Calculated properties

According to PBE, the (11-20) CuPt-ordered GaAlAs2 surface (6.1-Å-thick slab) has a VBM depth below vacuum of 5.2 eV. At the PBEsol level, neutral antisite Cr on the Mn sublattice (CrMn) in cubic Cr2 Mn1 S4 (space group Fd-3m, #227) (28-atom supercell) shows an avg. 1NN radial relaxation around the defect (+ outward, − inward) of -0.011 angstrom and a largest atomic shift in the host crystal of 0.014 angstrom. At the PBEsol level, tetragonal Nb3 Sb1 (space group P42/mmc, #131) (at a (001) biaxial strain of -2.4%) shows a density of states within about 0.4 eV of the Fermi energy of 0.549 states/eV per atom. According to PBE, the (100) tetragonal Ca1 Cl1 Mo1 S2 surface (space group I-4m2, #119) (3.8-Å-thick slab) has a work function φ of 4.5 eV. According to r²SCAN, orthorhombic B4 Th1 W1 (space group Cmmm, #65) has a volume of 11 Å³ per atom. At the LDA level, a thin (111)-oriented layer of Mg2 Si1 (with a thickness of about 15 Å) shows a VBM depth below vacuum of 3.1 eV. At the PBE+D3(BJ) level, a sheet of ZrSSe (space group P3m1) (5 layers) (remark: doubtful) shows an electron affinity (EA) of 5.3 eV. According to r²SCAN, a neutral I vacancy in La2Al2I (space group P63/mmc) (40-atom cell, from the pure elements) has an E_form of 4.2 eV.